Formula  Space group  Method  TASK-calculated energy separation between the lowest direct gap and the fundamental gap [eV]
MgZnS2  P-4m2  TASK  0.00
Cu2Nb4O11  Cc  TASK  0.28
defect chalcopyrite zinc gallium selenide  I-4, tetragonal  TASK  0.00
B4 magnesium selenide  -  TASK  0.00